Computed values

formula & symmetry & method & remark & result \\
\hline
Ni2MnCu & C2/c & LDA & not the ground state & density of electronic states g(E) within roughly 0.4 eV on either side of the Fermi level 1.141 states/eV per atom; near-EF spin polarization -10.76 %; maximum local spin moment 3.126 Bohr magnetons \\
Cd2Be3STe4 & R3m & PET-MAD-S 1.6+D3(BJ) (machine-learned potential) & - & mean atomic volume 25 Å³ per atom \\